DFT results

LiAgMoO4 (I-4), (100) surface, 10.1 Å film by r2SCAN → E_vac − E_CBM 3.91 eV
La2ZnCrO6 (R-3), (11-20) surface plane, slab thickness = 11.1 Å by PBEsol → E_vac − E_CBM 4.49 eV
Cd3S2Te (Imm2), (100) surface plane, slab thickness = 4.3 Å by r2SCAN → E_vac − E_CBM 3.50 eV
yttrium selenide fluoride (P6_3/mmc), (10-10) surface plane, slab thickness = 7.0 Å by HISS+SOC → E_vac − E_CBM 3.75 eV
TiGeO4 (C2/m), (100) surface, 14.0 Å film by HSE12s → E_vac − E_CBM 3.56 eV
Al5As3Sb2 (R3m), (11-20) surface, 8.3 Å film by r2SCAN → E_vac − E_CBM 4.12 eV
Sc2CF2 (P-3m1), two-dimensional structure, 1-layer by vdW-DF3-opt1 → E_vac − E_CBM 4.14 eV
InGaAl3P5 (Imm2), (100) surface plane, slab thickness = 5.9 Å by HSE06 → E_vac − E_CBM 4.85 eV